PBEsol predicts that the (11-20) surface of Cd3S2Se [#164] (7.7 Å thick film) has an ionization potential (IP) of 5.13 eV.
r2SCAN gives SnGeSiN4 [#11] a mean atomic volume of 13.0 Å³ per atom.
GFN1-xTB (tight binding) gives NbWS2Se2 [P3m1] a density of electronic states g(E) within roughly 0.4 eV on either side of the Fermi level of 0.537 states/eV per atom.
r2SCAN gives ordered Sn0.5Si0.5Ge2Pb [#82] a density of 6.311 g cm⁻³, a mean nearest-neighbour (NN) spacing of 2.531 Å, a lattice parameter along the a axis of 6.085 Å, a unit-cell parameter c of 12.10 Å, a mean separation ⟨d⟩ between silicon and its 4 closest neighbors of 2.426 Å and a mean separation ⟨d⟩ between lead and its 4 closest neighbors of 2.735 Å.
PBE predicts that a Fe atom occupying a Si lattice site (site 4 of 4) in TiSiC2 [#156] (1 out of 12) (remark: doubtful) has a ΔE_sub of 2.82 eV.
PBEsol gives V2MgO6 [#12] a mean separation ⟨d⟩ between vanadium and its 5 closest neighbors of 1.817 Å.
PBE gives a slab model of the (0001) surface of Co (approximately 8 Å thick, with Cu on the outermost Co sites) a density of electronic states g(E) within roughly 0.2 eV on either side of the Fermi level of 0.531 states/eV per atom, a spin polarisation near the Fermi level of -33.11 % and a largest atomic spin magnetic moment of 1.613 μ_B.
PBEsol gives the (110) surface of Ni3PtFe2 [#123] (5.4 Å thick film) a surface energy per unit area of 2.47 J m-2.
PBEsol predicts that a neutral missing Si atom (3-fold site) in Si2CGe [#186] (32-atom simulation cell) has a mean outward NN displacement Δr around the defect of 0.068 Å and a largest displacement magnitude among host-lattice atoms of 1.912 Å.
PBEsol predicts that a P atom occupying a S lattice site in Tl3SbS3 [#160] (1 out of 12) has a ΔE_sub of 1.92 eV.
MACE-MPA-0 (machine-learned potential) gives Ni substituting for Ir in IrCuAl4 [I422] (1 in 4) a ΔE_sub of 0.85 eV.
PET-OMat-S (machine-learned potential) predicts that a neutral missing Pt atom (site 2 of 3) in PtPdGe [#1] (27-atom supercell, referenced to the pure elements) has a defect formation energy of 0.85 eV.
PBEsol gives the (110) surface of CsCl-type CsI (15.9 Å thick film) an ionization potential (IP) of 4.96 eV. As measured, CsI (Pm-3m) has an ionisation energy of 6.4 eV (photoemission threshold).
r2SCAN gives neutral Li in an interstitial position in ordered Ga0.5Al0.5P [#160] (32-atom simulation cell) a largest displacement magnitude among host-lattice atoms of 0.064 Å.
PBEsol predicts that a Pb atom occupying an Al lattice site (4-fold site) in AlGaO3 [#8] (Pb doping level: 25%) (remark: doubtful) has a net magnetic moment of the simulation cell (spin only) of 0.136 μ_B and a largest atomic spin magnetic moment of 0.030 μ_B.
r2SCAN predicts that Ca2N [#166] has a density of electronic states g(E) within roughly 0.2 eV on either side of the Fermi level of 0.274 states/eV per atom and a mean carrier speed at the Fermi energy of 5.070 10⁵ m/s.
rev-vdW-DF2 gives ordered Sn0.5Ge0.5Se [#26] a mean atomic volume of 25.4 Å³ per atom.
revPBE predicts that O substituting for N (next to 6 Al) in ScAl3N4 [Pm-3m] (25% O) (remark: doubtful) has a net magnetic moment of the simulation cell (spin only) of 0.000 μ_B and a largest atomic spin magnetic moment of 0.000 μ_B.
HSE06@PBE gives Cd6SSe5 [R3] a calculated largest spacing between adjacent energy levels near the Fermi level of 1.473 eV and a calculated ε(lowest unoccupied) − ε(highest occupied) of 1.473 eV.
PET-OMat-S (machine-learned potential) predicts that the (110) surface of rock-salt InN [#225] (11.5 Å thick film) has a surface energy per unit area of 1.41 J m-2.
PBE predicts that the (11-20) surface of Al2NP [R3m] (6.9 Å film) has a calculated band gap of 1.36 eV.
r2SCAN predicts that the (001) surface of TiSi2-type TiGe2 (10.9 Å thick film) has a work function φ of 4.17 eV.
PBE gives the (110) surface of NiFe2Ru [#123] (4.2 Å thick film) a density of electronic states g(E) within roughly 0.2 eV on either side of the Fermi level of 1.436 states/eV per atom, a spin polarisation near the Fermi level of 5.59 % and a largest atomic spin magnetic moment of 2.971 μ_B.
rev-vdW-DF2 predicts that an ultrathin sheet of Sc2Ge2S5 [#164] (number of layers: 2) has an ionization potential (IP) of 6.19 eV.
LAK predicts that CeLaB4C4 [#83] (remark: doubtful: the cells may be in different spin or electronic states, so their differences needn't come from the stated change) has a density of electronic states g(E) within roughly 0.4 eV on either side of the Fermi level of 0.527 states/eV per atom.
PET-MAD-S 1.6 (machine-learned potential) gives neutral interstitial C in cubic NbC (Nb-rich limit, 32-atom supercell) a defect formation energy of 5.47 eV.
PBEsol gives the (11-20) surface of LuF3 [P-3m1] (3.9 Å film) (remark: doubtful: it includes the strain energy of another functional's geometry) a surface energy per unit area of 0.19 J m-2.
EAM (force field) gives the (110) surface of CsCl-type AlCo (8.1 Å thick film) a surface energy per unit area of 1.16 J m-2.
LDA predicts that ordered YAl1.5In1.5N4 [#35] (remark: doubtful: it includes the strain energy of another functional's geometry) has an E_form of -1.08 eV atom⁻¹.
PBEsol predicts that the (11-20) surface of ordered Ga0.6Al0.4As0.8Sb0.2 [#160] (4.1 Å thick film) has a surface energy per unit area of 0.54 J m-2.
PBE gives the (001) surface of Al2Ga [#12] (14.1 Å thick film) a density of electronic states g(E) within roughly 0.2 eV on either side of the Fermi level of 0.445 states/eV per atom.
PBE predicts that a Cl atom occupying a F lattice site in Mn2NF [#166] (1 out of 7) (remark: not the ground state) has a density of electronic states g(E) within roughly 0.4 eV on either side of the Fermi level of 0.644 states/eV per atom, a spin polarisation near the Fermi level of -3.17 % and a net magnetic moment of the simulation cell (spin only) of 40.31 μ_B.